First-principles data

## Sc4CSb2 in I4/mmm
PBEsol results
density ρ: 5.10 g cm⁻³
decomposition energy ΔEd (compound minus competing phases): -18 meV per atom
DOS at EF: 0.99 per eV per atom

## Hf3CoGe3 in C2/m
r2SCAN results
magnetic moment: 0.0 μ_B/atom

## ordered AuTe0.5S0.5 in Cm
AMSET without the carriers' screening of phonons (r2SCAN's bands fitted to HSE06's, with spin-orbit coupling) results
thermoelectric power from AMSET for 10¹⁹ electrons/cm³ at 900 K: -220 μV K⁻¹
intrinsic electron–polar-phonon scattering rate at 900 K: 21.8 per ps
fraction of electron scattering due to polar phonons in the pure crystal at 900 K: 59 %

## Cu3NbTe3S in R3m
r2SCAN results
modulus of rigidity (G): 25 GPa
tensile modulus: 61 GPa

## Bi3ScMo2O12 in C2/c
r2SCAN results
magnetic moment: 0.0 μ_B/atom

## K2GeSe4 in P21/c
strained cells' levels (r2SCAN, without spin-orbit coupling) results
valence-band deformation potential: 0.5 eV

## TiTaSi in Fddd
r2SCAN results
phonon-limited resistivity at 300 K along the most conductive direction (r2SCAN): 28.18 micro-ohm cm

## Gd2Mo4O15(21-2) slab in P-1
r2SCAN results
γ_surf: 0.5 J/m^2

## Ca2Fe2N3 in C2/m
Boltzmann equation in r2SCAN results
fraction of the phonon thermal conductivity carried by interband tunneling at 300 K (r2SCAN BTE): 3.36 %
average phonon broadening relative to mode frequency at 300 K from the BTE with the r2SCAN functional: 2.13 %

## La2(CN2)NCl in Cmmm
r2SCAN+rVV10 results
enthalpy of formation: -1.6 eV per atom

## BaTa2O6 in Pbam
r2SCAN results
density ρ: 7.93 g cm⁻³
decomposition energy ΔEd (compound minus competing phases): -47 meV per atom
cohesive energy per atom: 7.17 eV per atom
experimental value: BaTa2O6 (hexagonal, P6/mmm): density 7.65 g/cm³ (experimental density)

## SbCl5(11-20) slab in P63/mmc
r2SCAN+rVV10 results
γ_surf: 0.1 J/m^2